Simulation summary

| Formula | Space group | Case | Functional | Remark | Result |
|---|---|---|---|---|---|
| (100) tetragonal AgGa2PtSr surface | P4/nmm | 4.4 Å film | r²SCAN-L | doubtful: it includes the strain energy of another functional's geometry | surface energy 0.85 J m-2 |
| cubic GaPdRuZn | F-43m | - | PET-MAD-S 1.6 (machine-learned potential) | - | bulk modulus K 184 GPa |
| (11-20) rhombohedral CdS2SeZn2 surface | R3m | 9.8 Å film | r2SCAN | - | electron affinity 3.76 eV |
| CuAu-type copper indium sulfide | - | substitutional ruthenium on the indium site, 1 in 8 | PET-OMat-S+D3(BJ) (machine-learned potential) | - | ΔE_sub 2.01 eV |